{"formula": "SnTi2Ca2O8", "sg": "C2/m", "case": "-1.5% [001] uniaxial strain", "xc": "HSE06", "computed energy gap [eV]": 4.8}
{"formula": "ordered Mg0.5Cd0.5S", "sg": "P3m1", "xc": "evGW0@r²SCAN", "computed energy gap [eV]": 3.6}